Simulation summary

Crystal, Symmetry, System, Functional, Remark, Result
Ni5InTe, "P4/mmm, no. 123", "I incorporated on the Te sublattice, 1 in 4", OFR2, -, mean density of states in a window of roughly ±0.4 eV centred on E_F 0.706 states/eV per atom
Ti2TaNbN4, "I4/mmm, no. 139", -, rev-vdW-DF2, -, mean density of states in a window of roughly ±0.2 eV centred on E_F 0.465 states/eV per atom
GaAlS3, "Pnma, no. 62", "(010) facet, 3.6 Å film", DFT-PBEsol, -, surface energy σ 0.36 J/m^2
La2ScFeO6, "P-1, no. 2", "neutral La vacancy, 30-atom cell", DFT-PBEsol, not the ground state, average outward relaxation of the first-neighbor shell around the defect 0.315 Å; maximum change in position of a host atom 0.660 Å
Ca4BiTe2I, "I4/mmm, no. 139", "(100) facet, 6.3 Å film", DFT-PBEsol, -, "computed direct gap E_g,dir 1.383 eV"
Mn2Fe3Pd3Ni2, "P4mm, no. 99", -, PBEsol+DMFT, not the ground state, computed band-gap energy 0.00 eV
Ti2MoGe2, P4/mbm, "(100) surface, 13.2 Å film", DFT (LDA), doubtful: it includes the strain energy of another functional's geometry, surface energy σ 2.63 J/m^2
Cd3Zn2Se2Te3, "Imm2, no. 44", "(100) facet, 8.7 Å film", SCAN+rVV10, -, electron affinity (EA) 3.90 eV
CdHg3ZnSe5, "Imm2, no. 44", "(010) facet, 8.5 Å film", DFT-PBEsol, -, surface energy σ 0.25 J/m^2
hcp Ni, P63/mmc, "Ir substituting for Ni, 1 in 36", DFT-PBEsol, -, mean density of states in a window of roughly ±0.4 eV centred on E_F 1.612 states/eV per atom; spin polarization around the Fermi energy -66.30 %; maximum local spin moment 0.700 μB
Rh2O3, "Pbcn, no. 60", "(100) facet, 10.8 Å film", rev-vdW-DF2, -, electron affinity (EA) 4.50 eV
Sr2Ag3Zn, "Fmmm, no. 69", "Ba incorporated on the Sr sublattice (next to 8 Ag and 4 Zn), 1 in 12", BEEF-vdW, -, mean density of states in a window of roughly ±0.4 eV centred on E_F 0.521 states/eV per atom